Computed values

DFT (PBEsol) run on MgYPd4Sn2 (R-3m) finished: ΔE_f = -0.78 eV per atom
r2SCAN meta-GGA run on BaSr3In4P4 (I4mm) finished: bulk modulus B = 37 GPa
HSE06 hybrid DFT run on VRu3 (Pm-3m) (remark: doubtful: it includes the strain energy of another functional's geometry) finished: ΔE_f = -0.09 eV per atom
r2SCAN meta-GGA run on Mo2Cr3Fe (R-3m) finished: computed energy band gap = 0.00 eV